{"formula": "amorphous InGaZnO4 of low density (4.75 g/cm³)", "case": "Ga atom (bonded to 4 O; 3.39 Å from the defect) at an O vacancy holding one H (charge +1; as H on metal; the missing O was bonded to 1 In and 2 Ga; nearest metals In at 2.0 Å, Ga at 2.7 Å, Ga at 2.9 Å, Zn at 3.2 Å and Zn at 3.3 Å)", "xc": "r2SCAN", "remark": "not checked against measurements; a learned potential made the glass; includes a lasting rearrangement of the glass; without the cell's charged background, about 0.2 eV higher per unit of positive charge; with the core hole its sign may differ", "Ga 1s binding energy shift in the initial-state approximation, relative to the Ga mean in the pristine film [eV]": -0.08, "initial-state ΔBE(Ga 1s) vs. the same atom without the defect [eV]": 0.08}